Computed values

When Ga3Al2P3Bi2 (No. 160) is calculated with GGA-PBEsol, the enthalpy of formation is -0.09 eV atom⁻¹.
When sodium lithium tantalum oxide (NaLiTa2O6) (No. 225) is calculated with MACE-MPA-0+D3(BJ) (machine-learned potential), the enthalpy of formation is -2.79 eV atom⁻¹.
When ordered Sn0.2Ge0.2Si0.6 (No. 160) is calculated with r²SCAN, the enthalpy of formation is 0.12 eV atom⁻¹.
We ran GGA-PBE on TiNbC2 (Fd-3m) (remark: doubtful: it includes the strain energy of another functional's geometry) and found that its enthalpy of formation is -0.79 eV atom⁻¹.